Crystal  Case  Theory  Remark  Result
diamond cubic silicon  Cr_i–Au_Si, overall spin moment 3 μB when the defect charge is 0, 4 μB when it is -1  r2SCAN  one charge would lose its carrier to a band; such values missed their lab check  emission FWHM at 0 K for hole capture in charge state -1 0.09 eV
m-hafnium dioxide  H_i–S_O, 3-coordinate O site, mean O–Hf bond length 2.08 Å, spin-only moments 1 μB (charge 0) and 0 μB (charge -1)  HSE06  one charge is never the lowest (negative U); such values missed their lab check  0 K emission peak width (FWHM) for capture of a CBM electron by the 0 charge state 0.61 eV